Task: estimate the r²SCAN+rVV10 result for a gain peak (mostly the antisymmetric N-C stretch of CH3 bonded to N) in the infrared difference spectrum (after less before, reacting groups only, field normal to the surface, 20 cm-1 line width) of the step O-SiMe3* + SiH(NMe2)3 → O-SiH(NMe2)2* + SiMe3(NMe2) (earlier: SiMe3(NMe2) binds at O-H and loses NMe2 as HNMe2) on hydroxylated α-cristobalite SiO2(101) (single silanols, 4.9 OH/nm²) (1.6 nm² surface cell) (remark: not checked against measurements; the product may have lower forms).
Answer: increase in I_IR per cell, reported as one line of the same peak amplitude 17 km/mol